DFT results

Q: What does Boltzmann equation in r2SCAN, with Mg's mass set to 65.4 give for MgSb2O6 (space group P42/mnm) (temperature: 300, mass of: Mg, mass: 65.4)?
A: The share of the lattice thermal conductivity that is tunnelling between modes at 300 K by the Boltzmann equation in r2SCAN, with one element's mass changed is 1.05 %, the share of the heat-carrying phonons' scattering that is by four-phonon collisions at 300 K by the Boltzmann equation in r2SCAN, with one element's mass changed is 3.0 %, the free path beyond which half of the heat is carried at 300 K by the Boltzmann equation in r2SCAN, with one element's mass changed is 101.1 nm, the lattice thermal conductivity along a at 300 K by the Boltzmann equation in r2SCAN, with one element's mass changed is 29.42 W/(m K), the lattice thermal conductivity along b at 300 K by the Boltzmann equation in r2SCAN, with one element's mass changed is 29.42 W/(m K) and the lattice thermal conductivity along c at 300 K by the Boltzmann equation in r2SCAN, with one element's mass changed is 34.85 W/(m K).

Q: What does Boltzmann equation in r2SCAN, with Pb's mass set to 118.7 give for Be2PbSiP4 (space group I-4) (temperature: 300, mass of: Pb, mass: 118.7)?
A: The share of the lattice thermal conductivity that is tunnelling between modes at 300 K by the Boltzmann equation in r2SCAN, with one element's mass changed is 0.29 %, the share of the heat-carrying phonons' scattering that is by four-phonon collisions at 300 K by the Boltzmann equation in r2SCAN, with one element's mass changed is 5.6 %, the free path beyond which half of the heat is carried at 300 K by the Boltzmann equation in r2SCAN, with one element's mass changed is 370.3 nm, the lattice thermal conductivity along a at 300 K by the Boltzmann equation in r2SCAN, with one element's mass changed is 37.04 W/(m K), the lattice thermal conductivity along b at 300 K by the Boltzmann equation in r2SCAN, with one element's mass changed is 37.04 W/(m K) and the lattice thermal conductivity along c at 300 K by the Boltzmann equation in r2SCAN, with one element's mass changed is 28.61 W/(m K).

Q: What does Boltzmann equation in r2SCAN+rVV10, with Ca's mass set to 87.6 give for trigonal CaGaGeH (space group P3m1, trigonal) (temperature: 300, grain: 20, mass of: Ca, mass: 87.6)?
A: The share of the lattice thermal conductivity that is tunnelling between modes at 300 K by the Boltzmann equation in r2SCAN, with one element's mass changed is 1.16 %, the share of the heat-carrying phonons' scattering that is by four-phonon collisions at 300 K by the Boltzmann equation in r2SCAN, with one element's mass changed is 13.3 %, the free path beyond which half of the heat is carried at 300 K by the Boltzmann equation in r2SCAN, with one element's mass changed is 20.9 nm, the lattice thermal conductivity along a at 300 K by the Boltzmann equation in r2SCAN, with one element's mass changed is 7.47 W/(m K), the lattice thermal conductivity along b at 300 K by the Boltzmann equation in r2SCAN, with one element's mass changed is 7.47 W/(m K) and the lattice thermal conductivity along c at 300 K by the Boltzmann equation in r2SCAN, with one element's mass changed is 5.29 W/(m K).

Task: estimate the Boltzmann equation in r2SCAN+rVV10, with In's mass set to 69.7 result for Mg2In2S5 (space group P-3m1) (temperature: 300, mass of: In, mass: 69.7).
Answer: share of the lattice thermal conductivity that is tunnelling between modes at 300 K by the Boltzmann equation in r2SCAN, with one element's mass changed 2.96 %, share of the heat-carrying phonons' scattering that is by four-phonon collisions at 300 K by the Boltzmann equation in r2SCAN, with one element's mass changed 12.6 %, free path beyond which half of the heat is carried at 300 K by the Boltzmann equation in r2SCAN, with one element's mass changed 34.0 nm, lattice thermal conductivity along a at 300 K by the Boltzmann equation in r2SCAN, with one element's mass changed 8.52 W/(m K), lattice thermal conductivity along b at 300 K by the Boltzmann equation in r2SCAN, with one element's mass changed 8.52 W/(m K) and lattice thermal conductivity along c at 300 K by the Boltzmann equation in r2SCAN, with one element's mass changed 1.45 W/(m K)

Task: estimate the Boltzmann equation in r2SCAN, with Rb's mass set to 55 result for orthorhombic rubidium zinc gold sulfide RbZnAuS2 (space group Cccm, orthorhombic) (temperature: 300, mass of: Rb, mass: 55.0).
Answer: share of the lattice thermal conductivity that is tunnelling between modes at 300 K by the Boltzmann equation in r2SCAN, with one element's mass changed 12.37 %, share of the heat-carrying phonons' scattering that is by four-phonon collisions at 300 K by the Boltzmann equation in r2SCAN, with one element's mass changed 21.2 %, free path beyond which half of the heat is carried at 300 K by the Boltzmann equation in r2SCAN, with one element's mass changed 5.9 nm, lattice thermal conductivity along a at 300 K by the Boltzmann equation in r2SCAN, with one element's mass changed 1.12 W/(m K), lattice thermal conductivity along b at 300 K by the Boltzmann equation in r2SCAN, with one element's mass changed 0.38 W/(m K) and lattice thermal conductivity along c at 300 K by the Boltzmann equation in r2SCAN, with one element's mass changed 1.18 W/(m K)

Task: estimate the Boltzmann equation in r2SCAN, with As's mass set to 31 result for B3 aluminium arsenide (temperature: 300, mass of: As, mass: 31.0).
Answer: share of the lattice thermal conductivity that is tunnelling between modes at 300 K by the Boltzmann equation in r2SCAN, with one element's mass changed 0.00 %, share of the heat-carrying phonons' scattering that is by four-phonon collisions at 300 K by the Boltzmann equation in r2SCAN, with one element's mass changed 9.0 %, free path beyond which half of the heat is carried at 300 K by the Boltzmann equation in r2SCAN, with one element's mass changed 253.5 nm, lattice thermal conductivity along a at 300 K by the Boltzmann equation in r2SCAN, with one element's mass changed 90.53 W/(m K), lattice thermal conductivity along b at 300 K by the Boltzmann equation in r2SCAN, with one element's mass changed 90.53 W/(m K) and lattice thermal conductivity along c at 300 K by the Boltzmann equation in r2SCAN, with one element's mass changed 90.53 W/(m K)

Task: estimate the Boltzmann equation in r2SCAN, with Li's mass set to 23 result for trigonal lithium promethium telluride LiPmTe2 (space group P3m1, trigonal) (temperature: 300, mass of: Li, mass: 23.0).
Answer: share of the lattice thermal conductivity that is tunnelling between modes at 300 K by the Boltzmann equation in r2SCAN, with one element's mass changed 1.66 %, share of the heat-carrying phonons' scattering that is by four-phonon collisions at 300 K by the Boltzmann equation in r2SCAN, with one element's mass changed 11.4 %, free path beyond which half of the heat is carried at 300 K by the Boltzmann equation in r2SCAN, with one element's mass changed 37.1 nm, lattice thermal conductivity along a at 300 K by the Boltzmann equation in r2SCAN, with one element's mass changed 3.71 W/(m K), lattice thermal conductivity along b at 300 K by the Boltzmann equation in r2SCAN, with one element's mass changed 3.71 W/(m K) and lattice thermal conductivity along c at 300 K by the Boltzmann equation in r2SCAN, with one element's mass changed 1.57 W/(m K)

Task: estimate the Boltzmann equation in r2SCAN, with Cd's mass set to 65.4 result for rhombohedral CdGa4As4S (space group R3m, rhombohedral) (temperature: 300, mass of: Cd, mass: 65.4).
Answer: share of the lattice thermal conductivity that is tunnelling between modes at 300 K by the Boltzmann equation in r2SCAN, with one element's mass changed 0.69 %, share of the heat-carrying phonons' scattering that is by four-phonon collisions at 300 K by the Boltzmann equation in r2SCAN, with one element's mass changed 12.4 %, free path beyond which half of the heat is carried at 300 K by the Boltzmann equation in r2SCAN, with one element's mass changed 150.9 nm, lattice thermal conductivity along a at 300 K by the Boltzmann equation in r2SCAN, with one element's mass changed 23.19 W/(m K), lattice thermal conductivity along b at 300 K by the Boltzmann equation in r2SCAN, with one element's mass changed 23.19 W/(m K) and lattice thermal conductivity along c at 300 K by the Boltzmann equation in r2SCAN, with one element's mass changed 13.47 W/(m K)

Q: What does Boltzmann equation in r2SCAN, with Ag's mass set to 63.5 give for orthorhombic silver magnesium indium sulfide AgMg2InS4 (space group Pmn21, orthorhombic) (temperature: 300, mass of: Ag, mass: 63.5)?
A: The share of the lattice thermal conductivity that is tunnelling between modes at 300 K by the Boltzmann equation in r2SCAN, with one element's mass changed is 4.54 %, the share of the heat-carrying phonons' scattering that is by four-phonon collisions at 300 K by the Boltzmann equation in r2SCAN, with one element's mass changed is 21.3 %, the free path beyond which half of the heat is carried at 300 K by the Boltzmann equation in r2SCAN, with one element's mass changed is 93.7 nm, the lattice thermal conductivity along a at 300 K by the Boltzmann equation in r2SCAN, with one element's mass changed is 3.82 W/(m K), the lattice thermal conductivity along b at 300 K by the Boltzmann equation in r2SCAN, with one element's mass changed is 3.05 W/(m K) and the lattice thermal conductivity along c at 300 K by the Boltzmann equation in r2SCAN, with one element's mass changed is 3.55 W/(m K).

Task: estimate the Boltzmann equation in r2SCAN, with Cd's mass set to 40.1 result for CdGe2O5 (space group P-1) (temperature: 300, mass of: Cd, mass: 40.1).
Answer: share of the lattice thermal conductivity that is tunnelling between modes at 300 K by the Boltzmann equation in r2SCAN, with one element's mass changed 11.19 %, share of the heat-carrying phonons' scattering that is by four-phonon collisions at 300 K by the Boltzmann equation in r2SCAN, with one element's mass changed 11.0 %, free path beyond which half of the heat is carried at 300 K by the Boltzmann equation in r2SCAN, with one element's mass changed 23.3 nm, lattice thermal conductivity along a at 300 K by the Boltzmann equation in r2SCAN, with one element's mass changed 5.15 W/(m K), lattice thermal conductivity along b at 300 K by the Boltzmann equation in r2SCAN, with one element's mass changed 4.72 W/(m K) and lattice thermal conductivity along c at 300 K by the Boltzmann equation in r2SCAN, with one element's mass changed 5.51 W/(m K)

Q: What does Boltzmann equation in r2SCAN, with Ba's mass set to 40 give for tetragonal barium lanthanum platinum oxide BaLa2PtO5 (space group P4/mbm, tetragonal) (temperature: 300, mass of: Ba, mass: 40.0)?
A: The share of the lattice thermal conductivity that is tunnelling between modes at 300 K by the Boltzmann equation in r2SCAN, with one element's mass changed is 16.00 %, the share of the heat-carrying phonons' scattering that is by four-phonon collisions at 300 K by the Boltzmann equation in r2SCAN, with one element's mass changed is 10.0 %, the free path beyond which half of the heat is carried at 300 K by the Boltzmann equation in r2SCAN, with one element's mass changed is 9.0 nm, the lattice thermal conductivity along a at 300 K by the Boltzmann equation in r2SCAN, with one element's mass changed is 2.55 W/(m K), the lattice thermal conductivity along b at 300 K by the Boltzmann equation in r2SCAN, with one element's mass changed is 2.55 W/(m K) and the lattice thermal conductivity along c at 300 K by the Boltzmann equation in r2SCAN, with one element's mass changed is 3.16 W/(m K).

Task: estimate the Boltzmann equation in r2SCAN, with W's mass set to 40 result for triclinic yttrium tungsten nitride YWN2 (space group P-1, triclinic) (temperature: 300, mass of: W, mass: 40.0).
Answer: share of the lattice thermal conductivity that is tunnelling between modes at 300 K by the Boltzmann equation in r2SCAN, with one element's mass changed 1.77 %, share of the heat-carrying phonons' scattering that is by four-phonon collisions at 300 K by the Boltzmann equation in r2SCAN, with one element's mass changed 2.0 %, free path beyond which half of the heat is carried at 300 K by the Boltzmann equation in r2SCAN, with one element's mass changed 60.9 nm, lattice thermal conductivity along a at 300 K by the Boltzmann equation in r2SCAN, with one element's mass changed 19.55 W/(m K), lattice thermal conductivity along b at 300 K by the Boltzmann equation in r2SCAN, with one element's mass changed 16.31 W/(m K) and lattice thermal conductivity along c at 300 K by the Boltzmann equation in r2SCAN, with one element's mass changed 13.64 W/(m K)

Q: What does Boltzmann equation in r2SCAN+rVV10, with Zn's mass set to 24.3 give for orthorhombic ordered Mg0.8Zn0.2Se (space group Cmc21, orthorhombic) (temperature: 300, mass of: Zn, mass: 24.3)?
A: The share of the lattice thermal conductivity that is tunnelling between modes at 300 K by the Boltzmann equation in r2SCAN, with one element's mass changed is 2.36 %, the share of the heat-carrying phonons' scattering that is by four-phonon collisions at 300 K by the Boltzmann equation in r2SCAN, with one element's mass changed is 16.9 %, the free path beyond which half of the heat is carried at 300 K by the Boltzmann equation in r2SCAN, with one element's mass changed is 89.5 nm, the lattice thermal conductivity along a at 300 K by the Boltzmann equation in r2SCAN, with one element's mass changed is 11.97 W/(m K), the lattice thermal conductivity along b at 300 K by the Boltzmann equation in r2SCAN, with one element's mass changed is 13.74 W/(m K) and the lattice thermal conductivity along c at 300 K by the Boltzmann equation in r2SCAN, with one element's mass changed is 16.16 W/(m K).

Q: What does Boltzmann equation in r2SCAN+rVV10, with Na's mass set to 6.9 give for orthorhombic potassium sodium aluminum arsenide K2NaAlAs2 (space group Ibam, orthorhombic) (temperature: 300, mass of: Na, mass: 6.9)?
A: The share of the lattice thermal conductivity that is tunnelling between modes at 300 K by the Boltzmann equation in r2SCAN, with one element's mass changed is 5.00 %, the share of the heat-carrying phonons' scattering that is by four-phonon collisions at 300 K by the Boltzmann equation in r2SCAN, with one element's mass changed is 12.0 %, the free path beyond which half of the heat is carried at 300 K by the Boltzmann equation in r2SCAN, with one element's mass changed is 19.8 nm, the lattice thermal conductivity along a at 300 K by the Boltzmann equation in r2SCAN, with one element's mass changed is 2.47 W/(m K), the lattice thermal conductivity along b at 300 K by the Boltzmann equation in r2SCAN, with one element's mass changed is 1.48 W/(m K) and the lattice thermal conductivity along c at 300 K by the Boltzmann equation in r2SCAN, with one element's mass changed is 3.99 W/(m K).

Q: What does Boltzmann equation in r2SCAN, with Al's mass set to 115 give for orthorhombic Al5Sb3Te3 (space group Pmm2, orthorhombic) (temperature: 300, mass of: Al, mass: 115.0)?
A: The share of the lattice thermal conductivity that is tunnelling between modes at 300 K by the Boltzmann equation in r2SCAN, with one element's mass changed is 1.00 %, the share of the heat-carrying phonons' scattering that is by four-phonon collisions at 300 K by the Boltzmann equation in r2SCAN, with one element's mass changed is 14.0 %, the free path beyond which half of the heat is carried at 300 K by the Boltzmann equation in r2SCAN, with one element's mass changed is 90.6 nm, the lattice thermal conductivity along a at 300 K by the Boltzmann equation in r2SCAN, with one element's mass changed is 9.15 W/(m K), the lattice thermal conductivity along b at 300 K by the Boltzmann equation in r2SCAN, with one element's mass changed is 4.00 W/(m K) and the lattice thermal conductivity along c at 300 K by the Boltzmann equation in r2SCAN, with one element's mass changed is 5.73 W/(m K).

Task: estimate the Boltzmann equation in r2SCAN, with As's mass set to 31 result for orthorhombic Mg2GaAsN4 (space group Pmn21, orthorhombic) (temperature: 300, grain: 20, mass of: As, mass: 31.0).
Answer: share of the lattice thermal conductivity that is tunnelling between modes at 300 K by the Boltzmann equation in r2SCAN, with one element's mass changed 0.41 %, share of the heat-carrying phonons' scattering that is by four-phonon collisions at 300 K by the Boltzmann equation in r2SCAN, with one element's mass changed 2.0 %, free path beyond which half of the heat is carried at 300 K by the Boltzmann equation in r2SCAN, with one element's mass changed 234.6 nm, lattice thermal conductivity along a at 300 K by the Boltzmann equation in r2SCAN, with one element's mass changed 56.22 W/(m K), lattice thermal conductivity along b at 300 K by the Boltzmann equation in r2SCAN, with one element's mass changed 39.18 W/(m K) and lattice thermal conductivity along c at 300 K by the Boltzmann equation in r2SCAN, with one element's mass changed 56.78 W/(m K)

Task: estimate the Boltzmann equation in r2SCAN, with Cd's mass set to 65.4 result for Cd4Ta2O9 (space group P-3c1) (temperature: 300, mass of: Cd, mass: 65.4).
Answer: share of the lattice thermal conductivity that is tunnelling between modes at 300 K by the Boltzmann equation in r2SCAN, with one element's mass changed 13.82 %, share of the heat-carrying phonons' scattering that is by four-phonon collisions at 300 K by the Boltzmann equation in r2SCAN, with one element's mass changed 8.6 %, free path beyond which half of the heat is carried at 300 K by the Boltzmann equation in r2SCAN, with one element's mass changed 34.1 nm, lattice thermal conductivity along a at 300 K by the Boltzmann equation in r2SCAN, with one element's mass changed 3.83 W/(m K), lattice thermal conductivity along b at 300 K by the Boltzmann equation in r2SCAN, with one element's mass changed 3.83 W/(m K) and lattice thermal conductivity along c at 300 K by the Boltzmann equation in r2SCAN, with one element's mass changed 4.14 W/(m K)

Task: estimate the Boltzmann equation in r2SCAN, with Ga's mass set to 114.8 result for rhombohedral zinc gallium aluminum oxide Zn3GaAlO6 (space group R3m, rhombohedral) (temperature: 300, mass of: Ga, mass: 114.8).
Answer: share of the lattice thermal conductivity that is tunnelling between modes at 300 K by the Boltzmann equation in r2SCAN, with one element's mass changed 2.40 %, share of the heat-carrying phonons' scattering that is by four-phonon collisions at 300 K by the Boltzmann equation in r2SCAN, with one element's mass changed 6.7 %, free path beyond which half of the heat is carried at 300 K by the Boltzmann equation in r2SCAN, with one element's mass changed 32.8 nm, lattice thermal conductivity along a at 300 K by the Boltzmann equation in r2SCAN, with one element's mass changed 14.62 W/(m K), lattice thermal conductivity along b at 300 K by the Boltzmann equation in r2SCAN, with one element's mass changed 14.62 W/(m K) and lattice thermal conductivity along c at 300 K by the Boltzmann equation in r2SCAN, with one element's mass changed 8.90 W/(m K)

Q: What does Boltzmann equation in r2SCAN, with Os's mass set to 101.1 give for FeSi-type OsSi (space group P213) (temperature: 300, grain: 50, mass of: Os, mass: 101.1)?
A: The share of the lattice thermal conductivity that is tunnelling between modes at 300 K by the Boltzmann equation in r2SCAN, with one element's mass changed is 0.60 %, the share of the heat-carrying phonons' scattering that is by four-phonon collisions at 300 K by the Boltzmann equation in r2SCAN, with one element's mass changed is 4.0 %, the free path beyond which half of the heat is carried at 300 K by the Boltzmann equation in r2SCAN, with one element's mass changed is 52.3 nm, the lattice thermal conductivity along a at 300 K by the Boltzmann equation in r2SCAN, with one element's mass changed is 19.77 W/(m K), the lattice thermal conductivity along b at 300 K by the Boltzmann equation in r2SCAN, with one element's mass changed is 19.77 W/(m K) and the lattice thermal conductivity along c at 300 K by the Boltzmann equation in r2SCAN, with one element's mass changed is 19.77 W/(m K).

Q: What does Boltzmann equation in r2SCAN, with In's mass set to 27 give for hexagonal indium aluminum oxide InAlO3 (space group P63/mmc, hexagonal) (temperature: 300, mass of: In, mass: 27.0)?
A: The share of the lattice thermal conductivity that is tunnelling between modes at 300 K by the Boltzmann equation in r2SCAN, with one element's mass changed is 1.52 %, the share of the heat-carrying phonons' scattering that is by four-phonon collisions at 300 K by the Boltzmann equation in r2SCAN, with one element's mass changed is 2.8 %, the free path beyond which half of the heat is carried at 300 K by the Boltzmann equation in r2SCAN, with one element's mass changed is 38.5 nm, the lattice thermal conductivity along a at 300 K by the Boltzmann equation in r2SCAN, with one element's mass changed is 41.07 W/(m K), the lattice thermal conductivity along b at 300 K by the Boltzmann equation in r2SCAN, with one element's mass changed is 41.07 W/(m K) and the lattice thermal conductivity along c at 300 K by the Boltzmann equation in r2SCAN, with one element's mass changed is 40.06 W/(m K).

Task: estimate the Boltzmann equation in r2SCAN+rVV10, with Te's mass set to 79 result for monoclinic silver zinc gallium telluride AgZnGaTe3 (space group Cm, monoclinic) (temperature: 300, grain: 20, mass of: Te, mass: 79.0).
Answer: share of the lattice thermal conductivity that is tunnelling between modes at 300 K by the Boltzmann equation in r2SCAN, with one element's mass changed 2.64 %, share of the heat-carrying phonons' scattering that is by four-phonon collisions at 300 K by the Boltzmann equation in r2SCAN, with one element's mass changed 24.4 %, free path beyond which half of the heat is carried at 300 K by the Boltzmann equation in r2SCAN, with one element's mass changed 91.8 nm, lattice thermal conductivity along a at 300 K by the Boltzmann equation in r2SCAN, with one element's mass changed 2.70 W/(m K), lattice thermal conductivity along b at 300 K by the Boltzmann equation in r2SCAN, with one element's mass changed 3.41 W/(m K) and lattice thermal conductivity along c at 300 K by the Boltzmann equation in r2SCAN, with one element's mass changed 2.58 W/(m K)

Task: estimate the Boltzmann equation in r2SCAN+rVV10, with S's mass set to 79 result for zinc-blende magnesium monosulfide (temperature: 300, mass of: S, mass: 79.0).
Answer: share of the lattice thermal conductivity that is tunnelling between modes at 300 K by the Boltzmann equation in r2SCAN, with one element's mass changed 0.38 %, share of the heat-carrying phonons' scattering that is by four-phonon collisions at 300 K by the Boltzmann equation in r2SCAN, with one element's mass changed 14.8 %, free path beyond which half of the heat is carried at 300 K by the Boltzmann equation in r2SCAN, with one element's mass changed 89.6 nm, lattice thermal conductivity along a at 300 K by the Boltzmann equation in r2SCAN, with one element's mass changed 36.18 W/(m K), lattice thermal conductivity along b at 300 K by the Boltzmann equation in r2SCAN, with one element's mass changed 36.18 W/(m K) and lattice thermal conductivity along c at 300 K by the Boltzmann equation in r2SCAN, with one element's mass changed 36.18 W/(m K)

Q: What does Boltzmann equation in r2SCAN, with Mg's mass set to 65.4 give for orthorhombic magnesium tungsten nitride Mg3WN4 (space group Pmn21, orthorhombic) (temperature: 300, mass of: Mg, mass: 65.4)?
A: The share of the lattice thermal conductivity that is tunnelling between modes at 300 K by the Boltzmann equation in r2SCAN, with one element's mass changed is 0.59 %, the share of the heat-carrying phonons' scattering that is by four-phonon collisions at 300 K by the Boltzmann equation in r2SCAN, with one element's mass changed is 3.8 %, the free path beyond which half of the heat is carried at 300 K by the Boltzmann equation in r2SCAN, with one element's mass changed is 162.9 nm, the lattice thermal conductivity along a at 300 K by the Boltzmann equation in r2SCAN, with one element's mass changed is 38.52 W/(m K), the lattice thermal conductivity along b at 300 K by the Boltzmann equation in r2SCAN, with one element's mass changed is 31.19 W/(m K) and the lattice thermal conductivity along c at 300 K by the Boltzmann equation in r2SCAN, with one element's mass changed is 41.61 W/(m K).

Q: What does Boltzmann equation in r2SCAN+rVV10, with Ta's mass set to 50.9 give for sulvanite-type Cu3TaSe4 (space group P-43m) (temperature: 300, mass of: Ta, mass: 50.9)?
A: The share of the lattice thermal conductivity that is tunnelling between modes at 300 K by the Boltzmann equation in r2SCAN, with one element's mass changed is 1.53 %, the share of the heat-carrying phonons' scattering that is by four-phonon collisions at 300 K by the Boltzmann equation in r2SCAN, with one element's mass changed is 11.9 %, the free path beyond which half of the heat is carried at 300 K by the Boltzmann equation in r2SCAN, with one element's mass changed is 78.0 nm, the lattice thermal conductivity along a at 300 K by the Boltzmann equation in r2SCAN, with one element's mass changed is 5.76 W/(m K), the lattice thermal conductivity along b at 300 K by the Boltzmann equation in r2SCAN, with one element's mass changed is 5.76 W/(m K) and the lattice thermal conductivity along c at 300 K by the Boltzmann equation in r2SCAN, with one element's mass changed is 5.76 W/(m K).

Task: estimate the Boltzmann equation in r2SCAN, with Na's mass set to 6.9 result for rhombohedral sodium holmium selenide NaHoSe2 (space group R-3m, rhombohedral) (temperature: 300, grain: 20, mass of: Na, mass: 6.9).
Answer: share of the lattice thermal conductivity that is tunnelling between modes at 300 K by the Boltzmann equation in r2SCAN, with one element's mass changed 1.76 %, share of the heat-carrying phonons' scattering that is by four-phonon collisions at 300 K by the Boltzmann equation in r2SCAN, with one element's mass changed 10.5 %, free path beyond which half of the heat is carried at 300 K by the Boltzmann equation in r2SCAN, with one element's mass changed 21.1 nm, lattice thermal conductivity along a at 300 K by the Boltzmann equation in r2SCAN, with one element's mass changed 5.01 W/(m K), lattice thermal conductivity along b at 300 K by the Boltzmann equation in r2SCAN, with one element's mass changed 5.01 W/(m K) and lattice thermal conductivity along c at 300 K by the Boltzmann equation in r2SCAN, with one element's mass changed 1.91 W/(m K)

Task: estimate the Boltzmann equation in r2SCAN, with Si's mass set to 72.6 result for cubic silicon(IV) sulfide (space group Fd-3m, cubic) (temperature: 300, mass of: Si, mass: 72.6).
Answer: share of the lattice thermal conductivity that is tunnelling between modes at 300 K by the Boltzmann equation in r2SCAN, with one element's mass changed 3.82 %, share of the heat-carrying phonons' scattering that is by four-phonon collisions at 300 K by the Boltzmann equation in r2SCAN, with one element's mass changed 2.3 %, free path beyond which half of the heat is carried at 300 K by the Boltzmann equation in r2SCAN, with one element's mass changed 73.4 nm, lattice thermal conductivity along a at 300 K by the Boltzmann equation in r2SCAN, with one element's mass changed 9.38 W/(m K), lattice thermal conductivity along b at 300 K by the Boltzmann equation in r2SCAN, with one element's mass changed 9.38 W/(m K) and lattice thermal conductivity along c at 300 K by the Boltzmann equation in r2SCAN, with one element's mass changed 9.38 W/(m K)

Task: estimate the Boltzmann equation in r2SCAN, with Ca's mass set to 87.6 result for grossite monocalcium dialuminate (temperature: 300, mass of: Ca, mass: 87.6).
Answer: share of the lattice thermal conductivity that is tunnelling between modes at 300 K by the Boltzmann equation in r2SCAN, with one element's mass changed 7.26 %, share of the heat-carrying phonons' scattering that is by four-phonon collisions at 300 K by the Boltzmann equation in r2SCAN, with one element's mass changed 6.5 %, free path beyond which half of the heat is carried at 300 K by the Boltzmann equation in r2SCAN, with one element's mass changed 42.6 nm, lattice thermal conductivity along a at 300 K by the Boltzmann equation in r2SCAN, with one element's mass changed 7.34 W/(m K), lattice thermal conductivity along b at 300 K by the Boltzmann equation in r2SCAN, with one element's mass changed 6.97 W/(m K) and lattice thermal conductivity along c at 300 K by the Boltzmann equation in r2SCAN, with one element's mass changed 9.98 W/(m K)

Task: estimate the Boltzmann equation in r2SCAN+rVV10, with S's mass set to 127.6 result for tetragonal Ag2ZnSiS4 (space group I-4, tetragonal) (temperature: 300, mass of: S, mass: 127.6).
Answer: share of the lattice thermal conductivity that is tunnelling between modes at 300 K by the Boltzmann equation in r2SCAN, with one element's mass changed 23.68 %, share of the heat-carrying phonons' scattering that is by four-phonon collisions at 300 K by the Boltzmann equation in r2SCAN, with one element's mass changed 31.3 %, free path beyond which half of the heat is carried at 300 K by the Boltzmann equation in r2SCAN, with one element's mass changed 3.8 nm, lattice thermal conductivity along a at 300 K by the Boltzmann equation in r2SCAN, with one element's mass changed 0.73 W/(m K), lattice thermal conductivity along b at 300 K by the Boltzmann equation in r2SCAN, with one element's mass changed 0.73 W/(m K) and lattice thermal conductivity along c at 300 K by the Boltzmann equation in r2SCAN, with one element's mass changed 0.53 W/(m K)

Task: estimate the Boltzmann equation in r2SCAN, with Ga's mass set to 26 result for orthorhombic MgGa2SiN4 (space group Pmn21, orthorhombic) (temperature: 300, grain: 20, mass of: Ga, mass: 26.0).
Answer: share of the lattice thermal conductivity that is tunnelling between modes at 300 K by the Boltzmann equation in r2SCAN, with one element's mass changed 0.32 %, share of the heat-carrying phonons' scattering that is by four-phonon collisions at 300 K by the Boltzmann equation in r2SCAN, with one element's mass changed 2.0 %, free path beyond which half of the heat is carried at 300 K by the Boltzmann equation in r2SCAN, with one element's mass changed 290.9 nm, lattice thermal conductivity along a at 300 K by the Boltzmann equation in r2SCAN, with one element's mass changed 97.55 W/(m K), lattice thermal conductivity along b at 300 K by the Boltzmann equation in r2SCAN, with one element's mass changed 97.05 W/(m K) and lattice thermal conductivity along c at 300 K by the Boltzmann equation in r2SCAN, with one element's mass changed 104.68 W/(m K)

Q: What does Boltzmann equation in r2SCAN, with S's mass set to 79 give for tetragonal ordered AgIn0.5Ga0.5S2 (space group I-42m, tetragonal) (temperature: 300, mass of: S, mass: 79.0)?
A: The share of the lattice thermal conductivity that is tunnelling between modes at 300 K by the Boltzmann equation in r2SCAN, with one element's mass changed is 14.95 %, the share of the heat-carrying phonons' scattering that is by four-phonon collisions at 300 K by the Boltzmann equation in r2SCAN, with one element's mass changed is 31.4 %, the free path beyond which half of the heat is carried at 300 K by the Boltzmann equation in r2SCAN, with one element's mass changed is 7.8 nm, the lattice thermal conductivity along a at 300 K by the Boltzmann equation in r2SCAN, with one element's mass changed is 1.20 W/(m K), the lattice thermal conductivity along b at 300 K by the Boltzmann equation in r2SCAN, with one element's mass changed is 1.20 W/(m K) and the lattice thermal conductivity along c at 300 K by the Boltzmann equation in r2SCAN, with one element's mass changed is 0.77 W/(m K).

Task: estimate the Boltzmann equation in r2SCAN+rVV10, with Sn's mass set to 64 result for kesterite Cu2BeSnSe4 (temperature: 300, grain: 20, mass of: Sn, mass: 64.0).
Answer: share of the lattice thermal conductivity that is tunnelling between modes at 300 K by the Boltzmann equation in r2SCAN, with one element's mass changed 1.53 %, share of the heat-carrying phonons' scattering that is by four-phonon collisions at 300 K by the Boltzmann equation in r2SCAN, with one element's mass changed 15.2 %, free path beyond which half of the heat is carried at 300 K by the Boltzmann equation in r2SCAN, with one element's mass changed 131.7 nm, lattice thermal conductivity along a at 300 K by the Boltzmann equation in r2SCAN, with one element's mass changed 6.41 W/(m K), lattice thermal conductivity along b at 300 K by the Boltzmann equation in r2SCAN, with one element's mass changed 6.41 W/(m K) and lattice thermal conductivity along c at 300 K by the Boltzmann equation in r2SCAN, with one element's mass changed 6.35 W/(m K)

Q: What does Boltzmann equation in r2SCAN, with F's mass set to 1 give for trigonal SrAlGeF (space group P3m1, trigonal) (temperature: 300, mass of: F, mass: 1.0)?
A: The share of the lattice thermal conductivity that is tunnelling between modes at 300 K by the Boltzmann equation in r2SCAN, with one element's mass changed is 1.17 %, the share of the heat-carrying phonons' scattering that is by four-phonon collisions at 300 K by the Boltzmann equation in r2SCAN, with one element's mass changed is 11.6 %, the free path beyond which half of the heat is carried at 300 K by the Boltzmann equation in r2SCAN, with one element's mass changed is 26.8 nm, the lattice thermal conductivity along a at 300 K by the Boltzmann equation in r2SCAN, with one element's mass changed is 6.53 W/(m K), the lattice thermal conductivity along b at 300 K by the Boltzmann equation in r2SCAN, with one element's mass changed is 6.53 W/(m K) and the lattice thermal conductivity along c at 300 K by the Boltzmann equation in r2SCAN, with one element's mass changed is 4.74 W/(m K).